At the r2SCAN-L level, ScPd6Ge2 (P-62m) (at the lattice parameters of ScPd6Sn2) shows a density of states within about 0.2 eV of the Fermi level of 0.341 states/eV per atom.
According to r²SCAN, ZrFeRhIn (F-43m) has a density of states within about 0.2 eV of the Fermi level of 0.183 states/eV per atom, a mean Fermi velocity of 2.291 10⁵ m/s, a shear modulus (Hill average) of 94.87 GPa, a Young's modulus (Hill average) of 241.6 GPa, an elastic constant C11 of 290.4 GPa and an elastic constant C12 of 121.5 GPa.
According to HSE, inverse Heusler Fe2CoSi (F-43m) (remark: doubtful: the run may have ended in a false, metastable or unconverged electronic or spin state) has a density of states within about 0.2 eV of the Fermi level of 0.508 states/eV per atom, a spin polarisation near the Fermi level of -46.76 % and a largest spin moment on one atom of 3.010 μB.
At the DFT-LDA level, TiNb3CN3 (P3m1) shows a density of states within about 0.2 eV of the Fermi level of 0.441 states/eV per atom.
According to LAK, HfPb2 (Cmcm) (remark: doubtful) has a density of states within about 0.2 eV of the Fermi level of 0.348 states/eV per atom.
At the DFT-LDA level, Sc4PtCu2Ga (R-3m) shows a density of states within about 0.2 eV of the Fermi level of 0.786 states/eV per atom.
According to WC, Hf3FeRh2 (P4/mmm) (+2.4% biaxial strain in the (001) plane) has a density of states within about 0.2 eV of the Fermi level of 0.722 states/eV per atom, a spin polarisation near the Fermi level of 22.84 % and a largest spin moment on one atom of 1.032 μB.
At the r²SCAN level, Pd3Sn (Fm-3m) (at the lattice parameters of Cu3Sn) shows a density of states within about 0.2 eV of the Fermi level of 0.344 states/eV per atom and a mean Fermi velocity of 9.896 10⁵ m/s.